crystal, space group, method, result
Pd9PtSn2, P4/mmm, r²SCAN, reflectivity (450 nm) 59 %; reflectivity (550 nm) 62 %; reflectivity (633 nm) 65 %; reflectivity (650 nm) 65 %
Hf2ZrSnN, Cmcm, r²SCAN, bulk modulus K 154 GPa
Yb2Cu(SO4)2(TeO3)2, P-1, r²SCAN+U, tellurium 5s occupation number per atom 1.3; centroid of the occupied Te 5s PDOS (E_VBM = 0) -8.15 eV; tellurium 5p occupation number per atom 1.9; centroid of the occupied Te 5p PDOS (E_VBM = 0) -4.05 eV; sulfur 3p occupation number per atom 1.2; centroid of the occupied S 3p PDOS (E_VBM = 0) -6.30 eV
MgHfRhIr, F-43m, r²SCAN, C_abs/V of a small sphere in water (400–700 nm) 21 μm²/μm³; C_abs/V of a small sphere in water (700–1350 nm) 4.4 μm²/μm³
Na3Sc3ZrTe8, R-3m, r²SCAN+rVV10, theoretical VBM–CBM gap 0.60 eV
La2OCl3, C2/m, r²SCAN+rVV10, chlorine 3p occupation number per atom 5.4; centroid of the occupied Cl 3p PDOS (E_VBM = 0) -5.26 eV
CoNi14Rh, Amm2, r²SCAN, total magnetic moment per atom 0.82 μ_B/atom
Tb2CoGe2, C2/m, r²SCAN, bulk modulus K 90 GPa